First-principles data

Q: What does r2SCAN+rVV10 give for a 2-atom Ta cluster on bare Si(100), with buckled dimers (p(2×2)) (remark: this method missed its lab check; reactions weren't searched for, so a lower one may exist)?
A: The relative energy of the surface-bond-cleaving geometry versus the lowest-lying intact geometry is -1.13 eV.